Task: estimate the PBEsol result for As_Se (next to 4 Cu) in orthorhombic ordered Cu2Te0.5Se2.5 in Pmmn, No. 59 (site fraction 1/20).
Answer: density of states within about 0.4 eV of the Fermi level 0.540 states/eV per atom

Q: What does PBEsol give for Rh3Co7 in Amm2?
A: The energy of formation is 0.05 eV per atom.

Q: What does PBEsol+DMFT give for neutral Ta_Ti in monoclinic TaTiO4 in P2_1/c, No. 14 (supercell size: 36 atoms)?
A: The largest lasting moment of a d shell in the paramagnet is 0.924 μB and the largest instantaneous moment of a d shell is 1.391 μB.

Q: What does PBEsol give for monoclinic Sr2O5I(001) surface in C2, No. 5 (thickness t = 16.9 Å)?
A: The surface energy is 0.50 J/m².

Q: What does PET-MAD-S 1.6 (machine-learned potential) give for orthorhombic ordered Ba0.5Sr0.5CaSn in Pmn2_1, No. 31?
A: The volume is 36.5 Å³ per atom.

Task: estimate the AM05 result for rock-salt InP in Fm-3m.
Answer: density of states within about 0.4 eV of the Fermi level 0.520 states/eV per atom

Task: estimate the PBEsol result for Ru3PtGa4 in R-3m.
Answer: density of states within about 0.4 eV of the Fermi level 0.416 states/eV per atom

Task: estimate the r2SCAN result for orthorhombic ZrAg3KSe2S2 in Cmm2, No. 35.
Answer: mean distance from S to its 5 nearest neighbours 2.643 Å

Q: What does MS-PBEl give for monoclinic EuCaPBr in P2/m, No. 10?
A: The largest spin moment on one atom is 6.599 μB.

Q: What does r2SCAN+D3(BJ)-ATM give for Au substituting for Pd (next to 4 Pd and 8 Pt) in IrPt4Pd3 in C2/m (1 in 12) (remark: doubtful: it includes the strain energy of another functional's geometry)?
A: The substitution energy is 0.21 eV.

Task: estimate the SCAN result for Fe4SiGe3 in Im-3m.
Answer: density of states within about 0.4 eV of the Fermi level 0.318 states/eV per atom and energy of mixing from FeSi and FeGe in the Pm-3m structure 30.02 meV/atom

Q: What does HSE06 give for a (100) slab of orthorhombic potassium hydrogen sulfide (KHS) in Cmcm, No. 63 (thickness t = 9.3 Å)?
A: The electron affinity is 1.15 eV.

Q: What does MACE-MPA-0 (machine-learned potential) give for HfTiNi2Si2 in R3m?
A: The shear modulus (Hill average) is 74.52 GPa, the Young's modulus (Hill average) is 192.2 GPa, the elastic constant C11 is 256.3 GPa, the elastic constant C12 is 103.6 GPa, the elastic constant C13 is 98.54 GPa and the elastic constant C33 is 258.2 GPa.

Q: What does PBEsol give for a (100) slab of tetragonal actinium oxychloride (AcOCl) in P4/nmm, No. 129 (thickness t = 10.5 Å)?
A: The surface energy is 0.75 J/m².

Q: What does HSE06 give for chalcopyrite copper gallium telluride(110) surface (thickness t = 8.5 Å)?
A: The electron affinity is 3.67 eV.

Q: What does TM give for tetragonal SnCuAg2 in P4/mmm, No. 123?
A: The density of states within about 0.4 eV of the Fermi level is 0.314 states/eV per atom.

Task: estimate the r2SCAN result for N_O (1-fold site) in a sheet of copper(II) sulfate (CuSO4) (site fraction 1/16) (remark: not the ground state; doubtful).
Answer: electron affinity 7.43 eV

Task: estimate the PBEsol result for monoclinic Ag2SiTe3 in P2_1/c, No. 14.
Answer: shear modulus (Hill average) 13.04 GPa, Young's modulus (Hill average) 34.63 GPa, Poisson's ratio (Hill average) 0.327, longitudinal speed of sound in a polycrystal 2.857 km/s and transverse speed of sound in a polycrystal 1.448 km/s

Q: What does rev-vdW-DF2 give for In_Ge (next to 1 C) in monoclinic SnGe4C in Cm, No. 8 (6.25% In substitution)?
A: The density of states within about 0.4 eV of the Fermi level is 0.159 states/eV per atom.

Task: estimate the r2SCAN-L result for Bi_P (site 1 of 4) in β-zinc diphosphide (site fraction 1/32) (remark: doubtful: it includes the strain energy of another functional's geometry).
Answer: substitution energy 1.86 eV

Q: What does HSE06 give for tetragonal NiPtCo2(100) surface in I4/mmm, No. 139 (thickness t = 3.6 Å) (remark: doubtful: the cells may be in different spin or electronic states, so their differences needn't come from the stated change)?
A: The net moment is 1.40 μB per atom.

Task: estimate the rMS-RPBEl result for orthorhombic ordered ZrFe4Si0.5Ge1.5 in Amm2, No. 38.
Answer: density of states within about 0.4 eV of the Fermi level 0.719 states/eV per atom, spin polarisation near the Fermi level -8.17 % and largest spin moment on one atom 1.290 μB

Q: What does HSE06 give for the (11-20) surface of SrPdNiZn in R3m (4.3 Å film)?
A: The calculated band gap is 0.00 eV.

Task: estimate the PBEsol result for tetragonal Al2PdPtLa(100) surface in P4/nmm, No. 129 (thickness t = 8.7 Å).
Answer: density of states within about 0.2 eV of the Fermi level 0.738 states/eV per atom

Q: What does optB88-vdW give for Se_Te (site 6 of 7) in monoclinic Hg6CdTe7 in Cm, No. 8 (site fraction 1/21)?
A: The calculated gap between filled and empty levels is 0.000 eV.

Q: What does PBEsol+DMFT give for monoclinic Mn2Ca2P2N(010) surface in C2/m, No. 12 (thickness t = 9.2 Å)?
A: The largest lasting moment of a d shell in the paramagnet is 2.448 μB and the largest instantaneous moment of a d shell is 2.904 μB.

Q: What does HSE06 give for Li_Ge (site 3 of 5) in triclinic SnGe5S3Te3 in P1, No. 1 (site fraction 1/10)?
A: The calculated widest gap near the Fermi level is 0.480 eV and the calculated gap between filled and empty levels is 0.000 eV.

Task: estimate the r2SCAN result for tetragonal AlRhCoTi in I-4m2, No. 119.
Answer: density 7.383 g/cm³, mean distance to the nearest neighbour 2.586 Å and mean distance from Co to its 12 nearest neighbours 2.719 Å

Q: What does PBEsol give for monoclinic Ru3Cu2O8 in C2/m, No. 12?
A: The density of states within about 0.4 eV of the Fermi level is 0.634 states/eV per atom, the spin polarisation near the Fermi level is -13.34 % and the largest spin moment on one atom is 0.746 μB.

Task: estimate the HSE06 result for Si_C in tetragonal NbTi4C4 in I4/m, No. 87 (site fraction 1/16) (remark: doubtful: it includes the strain energy of another functional's geometry).
Answer: substitution energy 3.48 eV

Q: What does PBEsol give for the (10-10) surface of PdZn5 in P-62m (16.3 Å film)?
A: The calculated band gap is 0.00 eV.

Task: estimate the MS1 result for Co substituting for Ir in IrPd7 in Fm-3m (1 in 4).
Answer: spin polarisation near the Fermi level -10.82 %, net spin moment of the cell 9.207 μB and largest spin moment on one atom 2.347 μB